crystal, system, functional, remark, ΔBE(Zn 2p) relative to the Zn mean in the defect-free film [eV]
amorphous indium-zinc oxide (1:5 In:Zn), "Zn atom (with a share of the trapped electrons; neighbours O at 1.96 and 2.02 Å; H at 1.76 Å; nearest metal Zn at 2.51 Å; 1.71 Å from the defect) at an O vacancy with one H 2.7 Å away (charge -1; as H on metal; the missing O was bonded to 4 Zn; the metals nearest to the vacant site are Zn at 1.6 Å, Zn at 1.7 Å, Zn at 1.7 Å, Zn at 2.8 Å and Zn at 3.1 Å)", r²SCAN ΔSCF, "not checked against measurements; a learned potential made the glass; metals trap two of the electrons, and in HSE06 such forms are almost never as stable as charge +1; without the cell's charged background, about 0.2 eV higher per unit of positive charge", 0.43
amorphous gallium-zinc oxide (2:1 Ga:Zn), "Zn atom (with a share of the trapped electrons; neighbours O at 2.03, 2.06 and 2.44 Å; nearest metal Ga at 2.43 Å; 1.74 Å from the defect) at an O vacancy (charge 0; the missing O was bonded to 2 Ga and 1 Zn; nearest metals Ga at 1.7 Å, Zn at 1.7 Å, Ga at 2.4 Å, Ga at 3.2 Å and Ga at 3.5 Å)", HSE06 ΔSCF on r²SCAN geometries, not checked against measurements; a learned potential made the glass, 0.36
amorphous gallium-zinc oxide (1:5 Ga:Zn), "Zn atom (with a share of the trapped electrons; neighbours O at 1.99, 2.15 and 2.15 Å; nearest metal Zn at 2.42 Å; 1.63 Å from the defect) at an O vacancy (charge 0; the missing O was bonded to 1 Ga and 2 Zn; nearest metals Zn at 1.6 Å, Zn at 1.6 Å, Ga at 2.4 Å, Zn at 2.7 Å and Zn at 2.8 Å)", r²SCAN ΔSCF, not checked against measurements; a learned potential made the glass, -0.16
amorphous gallium-zinc oxide (1:1 Ga:Zn), "Zn atom (with a share of the trapped electrons; neighbours O at 1.93, 2.10 and 2.25 Å; nearest metal Ga at 2.35 Å; 5.42 Å from the defect) at interstitial H (charge -1; as a hydroxyl; nearest metals Zn at 2.5 Å, Ga at 2.6 Å, Ga at 2.6 Å, Zn at 2.7 Å and Zn at 2.9 Å)", r²SCAN ΔSCF, "not checked against measurements; a learned potential made the glass; metals trap two of the electrons; without the cell's charged background, about 0.2 eV higher per unit of positive charge", 0.03